low quartz (SiO2), Zr–Zr complex (Zr_Si–Zr_Si), charge state -1, total spin 1/2, approximate point group C1
functional: DD-PBE0 on HSE06 geometries
remark: a lower, rearranged state exists
N↑ − N↓ summed over all O atoms: 0.30 electrons
N↑ − N↓ summed over all Si atoms: 0.01 electrons
N↑ − N↓ summed over all Zr atoms: 0.69 electrons

cubic Y2O3, Zn-for-Y substitution (Zn_Y), charge state +1, S = 1, Y site with 6 O neighbors at 2.28 Å on average, approximate C2 symmetry
functional: DD-PBE0 on HSE06 geometries
remark: a lower, rearranged state exists
N↑ − N↓ summed over all O atoms: 2.06 electrons
N↑ − N↓ summed over all Y atoms: -0.05 electrons
N↑ − N↓ summed over all Zn atoms: -0.01 electrons

rutile (TiO2), Pt-for-Ti substitution (Pt_Ti), +2 charge state, S = 1, near-C1 symmetry
functional: DD-PBE0 on HSE06 geometries
N↑ − N↓ summed over all O atoms: 1.57 electrons
N↑ − N↓ summed over all Pt atoms: 0.52 electrons
N↑ − N↓ summed over all Ti atoms: -0.09 electrons

monoclinic ZrO2 (P21/c, monoclinic), Pb-for-Zr substitution (Pb_Zr), charge state -1, total spin 1/2, approximate point group C1
functional: DD-PBE0 on HSE06 geometries
remark: this charge is never the stable one
N↑ − N↓ summed over all O atoms: 0.62 electrons
N↑ − N↓ summed over all Pb atoms: 0.33 electrons
N↑ − N↓ summed over all Zr atoms: 0.05 electrons

ZrSiO4 (I41/amd), P on Si's site, charge 0, spin 1/2, about Cs symmetry
functional: r2SCAN on HSE06 geometries
remark: this charge is never the stable one
N↑ − N↓ summed over all O atoms: 0.19 electrons
N↑ − N↓ summed over all P atoms: 0.01 electrons
N↑ − N↓ summed over all Si atoms: 0.02 electrons
N↑ − N↓ summed over all Zr atoms: 0.78 electrons